First-principles data

amorphous In-Ga-Zn-O (In:Ga:Zn = 1:1:4), Zn atom (neighbours O at 1.96, 2.00 and 2.07 Å; nearest metal Zn at 2.71 Å; 1.64 Å from the defect) with the most spin in its sphere at an O vacancy (charge +1; the missing O was bonded to 1 In and 2 Zn; nearest metals Zn at 1.6 Å, Zn at 1.7 Å, Zn at 2.7 Å, In at 3.0 Å and In at 3.1 Å) / LAK on r2SCAN geometries (remark: not checked against measurements; a learned potential made the glass; it may ionize in a larger cell; the isotropic part lacks core polarization; this form is never the stable one in HSE06) / isotropic value of the ⁶⁷Zn hyperfine A tensor: 348 MHz / ⁶⁷Zn HFC tensor principal value of least magnitude: 336 MHz / zinc-67 principal hyperfine parameter A of intermediate magnitude: 338 MHz / largest-magnitude principal component of the zinc-67 hyperfine interaction: 369 MHz
indium zinc oxide (amorphous, 1 In per 3 Zn), Zn atom (neighbours O at 1.94, 1.98, 2.02 and 2.06 Å; nearest metal Zn at 2.64 Å; 3.96 Å from the defect) at an O vacancy holding two H (charge +1; as two H on metals; the missing O was bonded to 1 In and 3 Zn; nearest metals In at 1.9 Å, Zn at 2.1 Å, Zn at 2.2 Å, Zn at 2.4 Å and In at 3.3 Å) / r2SCAN (remark: a learned potential made the glass; the structure isn't a minimum in HSE06; the isotropic part lacks core polarization; this form is never the stable one in HSE06) / isotropic value of the ⁶⁷Zn hyperfine A tensor: -13.7 MHz / ⁶⁷Zn HFC tensor principal value of least magnitude: -11.2 MHz / zinc-67 principal hyperfine parameter A of intermediate magnitude: -13.8 MHz / largest-magnitude principal component of the zinc-67 hyperfine interaction: -16.1 MHz
gallium zinc oxide (amorphous, 1 Ga per 5 Zn), Zn atom (neighbours O at 1.89, 1.96, 2.06 and 2.15 Å; nearest metal Zn at 2.69 Å; 4.09 Å from the defect) at interstitial H (charge 0; as H on metal; nearest metals Zn at 1.6 Å, Zn at 1.7 Å, Zn at 2.6 Å, Zn at 2.7 Å and Ga at 3.3 Å) / HSE06 on r2SCAN geometries (remark: a learned potential made the glass; the structure isn't a minimum in HSE06; the isotropic part lacks core polarization; this form is never the stable one in HSE06) / isotropic value of the ⁶⁷Zn hyperfine A tensor: -9.6 MHz / ⁶⁷Zn HFC tensor principal value of least magnitude: -8.3 MHz / zinc-67 principal hyperfine parameter A of intermediate magnitude: -9.2 MHz / largest-magnitude principal component of the zinc-67 hyperfine interaction: -11.2 MHz
non-crystalline InGaZnO4 formed by cooling at 270 kelvin per picosecond, Zn atom (neighbours O at 1.88, 1.90 and 1.92 Å; nearest metal Ga at 2.80 Å; 2.3 Å from the defect) at an O vacancy (charge +1; the missing O was bonded to 1 In and 3 Zn; nearest metals In at 1.6 Å, Zn at 1.9 Å, Zn at 2.3 Å, Zn at 2.4 Å and Ga at 3.6 Å) / LAK on r2SCAN geometries (remark: not checked against measurements; a learned potential made the glass; the isotropic part lacks core polarization; this form is never the stable one in HSE06) / isotropic value of the ⁶⁷Zn hyperfine A tensor: -14.3 MHz / ⁶⁷Zn HFC tensor principal value of least magnitude: -11.2 MHz / zinc-67 principal hyperfine parameter A of intermediate magnitude: -14.8 MHz / largest-magnitude principal component of the zinc-67 hyperfine interaction: -16.8 MHz
gallium zinc oxide (amorphous, 2 Ga per 1 Zn), Zn atom (neighbours O at 1.92, 1.93, 1.95 and 2.23 Å; nearest metal Ga at 2.93 Å; 3.97 Å from the defect) at an O vacancy (charge +1; the missing O was bonded to 3 Ga; nearest metals Ga at 1.5 Å, Ga at 2.0 Å, Ga at 2.9 Å, Zn at 3.4 Å and Ga at 3.5 Å) / LAK on r2SCAN geometries (remark: not checked against measurements; a learned potential made the glass; the isotropic part lacks core polarization; this form is never the stable one in HSE06) / isotropic value of the ⁶⁷Zn hyperfine A tensor: 7.7 MHz / ⁶⁷Zn HFC tensor principal value of least magnitude: 7.1 MHz / zinc-67 principal hyperfine parameter A of intermediate magnitude: 7.5 MHz / largest-magnitude principal component of the zinc-67 hyperfine interaction: 8.6 MHz
gallium zinc oxide (amorphous, 1 Ga per 2 Zn), Zn atom (neighbours O at 1.94, 1.95, 2.01 and 2.09 Å; nearest metal Zn at 2.85 Å; 4.9 Å from the defect) at an O vacancy (charge +1; the missing O was bonded to 1 Ga and 2 Zn; nearest metals Ga at 1.9 Å, Zn at 2.2 Å, Zn at 2.3 Å, Zn at 3.3 Å and Zn at 3.4 Å) / LAK on r2SCAN geometries (remark: not checked against measurements; a learned potential made the glass; the isotropic part lacks core polarization; this form is never the stable one in HSE06) / isotropic value of the ⁶⁷Zn hyperfine A tensor: 15.0 MHz / ⁶⁷Zn HFC tensor principal value of least magnitude: 14.0 MHz / zinc-67 principal hyperfine parameter A of intermediate magnitude: 14.4 MHz / largest-magnitude principal component of the zinc-67 hyperfine interaction: 16.7 MHz
amorphous In-Ga-Zn-O (In:Ga:Zn = 1:1:2), Zn atom (neighbours O at 2.04, 2.09, 2.11, 2.12 and 2.17 Å; H at 1.75 Å; nearest metal In at 3.00 Å; 1.75 Å from the defect) at interstitial H (charge 0; as H on metal; nearest metals Zn at 1.7 Å, Zn at 2.3 Å, In at 2.7 Å, Ga at 2.7 Å and Zn at 3.0 Å) / HSE06 on r2SCAN geometries (remark: a learned potential made the glass; the isotropic part lacks core polarization; this form is never the stable one in HSE06) / isotropic value of the ⁶⁷Zn hyperfine A tensor: -26.4 MHz / ⁶⁷Zn HFC tensor principal value of least magnitude: -8.6 MHz / zinc-67 principal hyperfine parameter A of intermediate magnitude: -32.0 MHz / largest-magnitude principal component of the zinc-67 hyperfine interaction: -38.7 MHz
amorphous In-Ga-Zn oxide (In:Ga:Zn = 5:1:6), Zn atom (neighbours O at 1.93, 1.98, 2.01, 2.22 and 2.37 Å; nearest metal Zn at 3.03 Å; 3.54 Å from the defect) at interstitial H (charge 0; as H on metal; nearest metals Zn at 1.6 Å, Zn at 1.8 Å, Zn at 2.4 Å, Zn at 3.2 Å and Zn at 3.3 Å) / LAK on r2SCAN geometries (remark: a learned potential made the glass; the structure isn't a minimum in HSE06; the isotropic part lacks core polarization; this form is never the stable one in HSE06) / isotropic value of the ⁶⁷Zn hyperfine A tensor: -10.7 MHz / ⁶⁷Zn HFC tensor principal value of least magnitude: -8.4 MHz / zinc-67 principal hyperfine parameter A of intermediate magnitude: -10.8 MHz / largest-magnitude principal component of the zinc-67 hyperfine interaction: -12.9 MHz
gallium zinc oxide (amorphous, 1 Ga per 1 Zn), Zn atom (neighbours O at 1.93, 1.94 and 1.97 Å; nearest metal Ga at 3.09 Å; 1.9 Å from the defect) at an O vacancy (charge +1; the missing O was bonded to 2 Ga and 1 Zn; nearest metals Ga at 1.9 Å, Zn at 1.9 Å, Ga at 2.5 Å, Zn at 3.0 Å and Ga at 3.4 Å) / HSE06 on r2SCAN geometries (remark: not checked against measurements; a learned potential made the glass; the isotropic part lacks core polarization; this form is never the stable one in HSE06) / isotropic value of the ⁶⁷Zn hyperfine A tensor: 105 MHz / ⁶⁷Zn HFC tensor principal value of least magnitude: 97.0 MHz / zinc-67 principal hyperfine parameter A of intermediate magnitude: 99.0 MHz / largest-magnitude principal component of the zinc-67 hyperfine interaction: 119 MHz
amorphous In-Ga-Zn-O (In:Ga:Zn = 1:3:6), Zn atom (neighbours O at 1.92, 1.93, 1.99 and 2.08 Å; nearest metal Zn at 2.84 Å; 4.91 Å from the defect) at an O vacancy holding one H (charge 0; as H on metal; the missing O was bonded to 1 Ga and 3 Zn; nearest metals Ga at 1.8 Å, Zn at 1.9 Å, Zn at 2.4 Å, Zn at 2.7 Å and Ga at 2.9 Å) / LAK on r2SCAN geometries (remark: not checked against measurements; a learned potential made the glass; it may ionize in a larger cell; the isotropic part lacks core polarization; this form is never the stable one in HSE06) / isotropic value of the ⁶⁷Zn hyperfine A tensor: 22.0 MHz / ⁶⁷Zn HFC tensor principal value of least magnitude: 20.9 MHz / zinc-67 principal hyperfine parameter A of intermediate magnitude: 21.4 MHz / largest-magnitude principal component of the zinc-67 hyperfine interaction: 23.7 MHz
amorphous In-Ga-Zn-O (In:Ga:Zn = 2:1:2), Zn atom (neighbours O at 1.83, 1.85 and 1.97 Å; nearest metal Zn at 2.66 Å; 2.31 Å from the defect) at an O vacancy (charge +1; the missing O was bonded to 1 In and 3 Zn; nearest metals In at 2.2 Å, Zn at 2.2 Å, Zn at 2.3 Å, Zn at 2.5 Å and Zn at 3.7 Å) / r2SCAN (remark: not checked against measurements; a learned potential made the glass; it may ionize in a larger cell; the isotropic part lacks core polarization; this form is never the stable one in HSE06) / isotropic value of the ⁶⁷Zn hyperfine A tensor: 2.8 MHz / ⁶⁷Zn HFC tensor principal value of least magnitude: 0.9 MHz / zinc-67 principal hyperfine parameter A of intermediate magnitude: 2.7 MHz / largest-magnitude principal component of the zinc-67 hyperfine interaction: 4.7 MHz
amorphous In-Ga-Zn-O (In:Ga:Zn = 2:3:1), Zn atom (neighbours O at 1.96, 1.98, 2.11 and 2.15 Å; nearest metal Ga at 3.11 Å; 2.25 Å from the defect) at an O vacancy (charge +1; the missing O was bonded to 1 In, 1 Ga and 1 Zn; nearest metals In at 1.9 Å, Zn at 2.3 Å, Ga at 2.6 Å, In at 3.0 Å and In at 3.2 Å) / HSE06 on r2SCAN geometries (remark: not checked against measurements; a learned potential made the glass; the isotropic part lacks core polarization; this form is never the stable one in HSE06) / isotropic value of the ⁶⁷Zn hyperfine A tensor: 10.1 MHz / ⁶⁷Zn HFC tensor principal value of least magnitude: 8.9 MHz / zinc-67 principal hyperfine parameter A of intermediate magnitude: 9.7 MHz / largest-magnitude principal component of the zinc-67 hyperfine interaction: 11.9 MHz
gallium zinc oxide (amorphous, 5 Ga per 1 Zn), Zn atom (neighbours O at 1.96, 1.97, 2.01 and 2.16 Å; nearest metal Zn at 2.86 Å; 5.07 Å from the defect) at an O vacancy holding two H (charge +1; as one H on metal and a hydroxyl; the missing O was bonded to 3 Ga; nearest metals Ga at 1.8 Å, Ga at 1.9 Å, Ga at 2.3 Å, Zn at 2.8 Å and Ga at 3.0 Å) / LAK on r2SCAN geometries (remark: not checked against measurements; a learned potential made the glass; the isotropic part lacks core polarization; this form is never the stable one in HSE06) / isotropic value of the ⁶⁷Zn hyperfine A tensor: 17.6 MHz / ⁶⁷Zn HFC tensor principal value of least magnitude: 17.0 MHz / zinc-67 principal hyperfine parameter A of intermediate magnitude: 17.1 MHz / largest-magnitude principal component of the zinc-67 hyperfine interaction: 18.8 MHz
indium zinc oxide (amorphous, 1 In per 5 Zn), Zn atom (neighbours O at 1.97, 2.02, 2.03 and 2.10 Å; H at 1.67 Å; nearest metal Zn at 2.73 Å; 1.67 Å from the defect) at interstitial H (charge 0; as H on metal; nearest metals Zn at 1.7 Å, Zn at 1.7 Å, Zn at 2.5 Å, Zn at 2.9 Å and Zn at 3.0 Å) / HSE06 on r2SCAN geometries (remark: a learned potential made the glass; the structure isn't a minimum in HSE06; the isotropic part lacks core polarization; this form is never the stable one in HSE06) / isotropic value of the ⁶⁷Zn hyperfine A tensor: -45.1 MHz / ⁶⁷Zn HFC tensor principal value of least magnitude: -27.7 MHz / zinc-67 principal hyperfine parameter A of intermediate magnitude: -43.9 MHz / largest-magnitude principal component of the zinc-67 hyperfine interaction: -63.7 MHz